DFT results

NH2 adsorbed on Ir(211) with a precoverage of 1.8 CH2CHCH2 nm⁻² (1.09 nm² cell) was studied in RPBE//rev-vdW-DF2 (remark: the same calculation in rev-vdW-DF2 missed its lab check on clean surfaces), where its formation energy relative to NH3(g) and H2(g) equals -0.60 eV and its adsorption energy difference from the bare surface (positive if weaker) equals 0.23 eV.
O interstitial near the amorphous Al2O3/amorphous SiO2 interface (0.3 Å into the amorphous SiO2 from interface 2, bonded to 1 Al + 1 O + 1 Si at charge 0, bonded to 3 Al at charge -2, Fermi level at the VBM of amorphous Al2O3, against O2 molecules) was studied in r²SCAN (remark: one site in one model; not checked against measurements), where its E^f (q = 0) equals 1.21 eV.
Within optB88-vdW//rev-vdW-DF2, adsorbed SiH2Cl on tetragonal MoSi2(112) (Si termination, 16.9 F/nm² preadsorbed) (1.24 nm² cell) (remark: the same calculation in rev-vdW-DF2 missed its lab check on clean surfaces; the surface itself rearranges; the layer rearranges into a higher form than its reference, and a lower one may exist; the layer has a lower arrangement that the search missed; may include a further rebuilding of the surface) is found to have a formation energy E_f with respect to gaseous SiH4, HCl and H2 of -0.25 eV.
Hf_In near the a-HfO2/a-In3GaZn2O8 interface (1.5 Å into the amorphous In3GaZn2O8 from interface 1, at a site bonded to 5 O, Fermi level at the VBM of amorphous In3GaZn2O8, against hcp Hf and tetragonal In) was studied in HSE06 (remark: one site in one model; a hybrid's energy for a metal is a doubtful reference; not checked against measurements), where its E^f (q = +1) equals -7.63 eV.